r2SCAN predicts that Ra2CuP2O8 [C2/m, No. 12] has a formation energy of -2.6 eV per atom.